Calculated properties

Crystal	Space group	Theory	NaAgIn2Te4–NaAgGa2Te4 mixing energy (I-42m endmembers as reference) [meV/atom]
GaInAgNaTe4	I-4, #82	hybrid DFT (HSE06)	-1.850